| Compound | Space group | Functional | E_form [eV/atom] |
|---|---|---|---|
| tetragonal Sr₂Pd₅Sb₂ | P4/mmm | r2SCAN | -0.68 |
| orthorhombic LiSmGe₂ | Pnma | r2SCAN | -0.74 |